Computed values

Formula  System  Theory  Remark  Lower limit on the imaginary-mode frequency ν_i at the saddle point [cm^-1]
α-cristobalite SiO₂(101) surface with 4.9 single silanols/nm²  etch step (*O)SiF3 + CF4(g) → *OCF3 + SiF4(g) (CF4 breaking the last Si-O back bond; once the site has reacted with 2 HF), 1.63 nm² slab model  r2SCAN+rVV10  so low a frequency is only rough  150